Simulation summary

Crystal  Case  Theory  Remark  200 K lattice thermal conductivity [W/(m·K)]  400 K lattice thermal conductivity [W/(m·K)]  600 K lattice thermal conductivity [W/(m·K)]
sapphire (alumina)  carbon on the oxygen site (CO), charge -2, no free-carrier scattering, 1e20 defects/cm³, averaged over directions  r²SCAN + T-matrix and Boltzmann transport  this method missed its lab check on dopants that give free carriers; the defect's scattering is probably a little low; the change in the bonds probably reaches beyond the atoms calculated  60.9  24.3  16.0